Simulation summary

formula & case & functional & remark & C-C distance in the transition state (breaking bond) [Å] & magnitude of the transition state's imaginary frequency (rigid slab) [cm-1] & net Bader charge on the adsorbate in the transition state [e] & zero-point correction to the forward barrier [eV] \\
\hline
the reaction cyclo[CCHCH(O)CHCH]* → CHCH(O)CHCHC* on W(110) & - & rev-vdW-DF2 & - & 2.18 & 191 & -2.09 & -0.04 \\
the reaction CC(CF3)O* → CF3CO* + C* on Rh(211) & - & rev-vdW-DF2 & - & 2.11 & 346 & -0.82 & -0.06 \\
CCN(ads) → CN(ads) + C(ads) on Ir(211) & - & rev-vdW-DF2 & - & 2.06 & 463 & -0.89 & -0.07 \\
CHCC* → CH* + C2* on Al-terminated θ-CuAl$_{2}$(001) & - & rev-vdW-DF2 & - & 2.05 & 294 & -3.77 & -0.09 \\
decomposition of an adsorbed C6 chain to adsorbed CCCC and adsorbed C2 on silicon-terminated CoSi$_{2}$(111) & chain-C6: a chain of bare carbon atoms & rev-vdW-DF2 & the surface itself rearranges & 2.25 & 315 & -4.77 & -0.07 \\
surface reaction cyclo[C(CC)CCCHCHCH](ads) → cyclo[CCCCHCHCH](ads) + C2(ads) on Ru(10$\bar{1}$5) & - & rev-vdW-DF2 & - & 2.05 & 512 & -1.70 & -0.09 \\
cyclo[CCCHCHCH]* → CCHCHCHC* on the Si-terminated (111) slab of NiSi$_{2}$ & - & rev-vdW-DF2 & - & 2.40 & 196 & -1.68 & -0.09 \\
the reaction C2H6* → 2 CH3* on Ni(111) & - & rev-vdW-DF2 & - & 1.95 & 553 & -0.11 & -0.16 \\
reaction CCCC* → 2 C2* on Si-terminated MnP-type RhSi(011) (axes b < a < c) & - & rev-vdW-DF2 & - & 2.22 & 314 & -2.64 & -0.08 \\
dissociation step *CHC(O)CF(O)O → *CHCO + *OCFO on the (111) facet of Cu & - & rev-vdW-DF2 & - & 1.89 & 550 & -1.68 & -0.05 \\
the reaction C2* → 2 C* on Si-terminated PtSi(011) (axes b < a < c) & - & rev-vdW-DF2 & the surface itself rearranges & 2.06 & 211 & -2.89 & -0.06 \\
CHC(a) → CH(a) + C(a), Mo$_{3}$Si(110), Si termination & - & rev-vdW-DF2 & - & 2.11 & 398 & -2.04 & -0.08 \\
the reaction CCN* → CN* + C* on Si-terminated TaSi2(10-12) & - & rev-vdW-DF2 & the surface itself rearranges & 1.96 & 334 & -2.76 & -0.07 \\
surface reaction CCCCC(a) → CCC(a) + C2(a) over Si-terminated IrSi(011) (axes b < a < c) & - & rev-vdW-DF2 & - & 2.07 & 425 & -2.56 & -0.06 \\
bond cleavage in CHCHCHCHC* to yield CHCHCHC* and CH* on the Si-terminated TiSi(210) slab (bulk cell with b < c < a) & - & rev-vdW-DF2 & the barrier may be too low, as DFT didn't follow the whole path & 2.21 & 254 & -3.19 & -0.10 \\
dissociation of adsorbed CH$_{2}$C(C)CHCHC to adsorbed CHCHC and CH$_{2}$CC on Sc/Si-terminated ScSi(010) (c < a < b setting) & - & rev-vdW-DF2 & - & 2.07 & 294 & -3.58 & -0.12 \\
dissociation step *CH$_{3}$C(C)CH → *CH$_{3}$CC + *CH on the (110) facet of Mo & - & rev-vdW-DF2 & - & 1.89 & 356 & -1.84 & -0.06 \\
CHCHCHC(ads) → CHCHC(ads) + CH(ads) on ZrSi$_{2}$(021) (Si termination, axis order c < a < b) & - & rev-vdW-DF2 & - & 2.25 & 314 & -3.30 & -0.09 \\
splitting of CH$_{2}$CH* into CH$_{2}$* and CH* on the Al$_{3}$Ta(110) surface with aluminum as the outermost layer & - & rev-vdW-DF2 & - & 2.06 & 479 & -2.61 & -0.12 \\